| Formula | Symmetry | Functional | Result |
|---|---|---|---|
| Ag2 Cd1 Ge1 S2 Se2 | Fmm2 | PBEsol | shear modulus (Hill average) 16.11 GPa; Young's modulus (Hill average) 44.41 GPa; Poisson's ratio (Hill average) 0.378; longitudinal speed of sound in a polycrystal 3.900 km/s; transverse speed of sound in a polycrystal 1.726 km/s; elastic Debye temperature 201.3 K |
| Au1 Sb1 Zr1 | Pnma | PET-OMat-S (machine-learned potential) | shear modulus (Hill average) 26.33 GPa; Young's modulus (Hill average) 72.16 GPa; Poisson's ratio (Hill average) 0.370; longitudinal speed of sound in a polycrystal 3.517 km/s; transverse speed of sound in a polycrystal 1.597 km/s; elastic Debye temperature 191.3 K |
| TiSnSe | P4/nmm | PBEsol | shear modulus (Hill average) 45.75 GPa; Young's modulus (Hill average) 118.9 GPa; elastic constant C11 166.1 GPa; elastic constant C12 81.22 GPa; elastic constant C13 45.69 GPa; elastic constant C33 214.7 GPa |
| Al3 Fe2 Rh1 Ta3 | P-62m | r²SCAN | shear modulus (Hill average) 85.35 GPa; Young's modulus (Hill average) 225.3 GPa; elastic constant C11 312.6 GPa; elastic constant C12 154.6 GPa; elastic constant C13 173.0 GPa; elastic constant C33 252.9 GPa |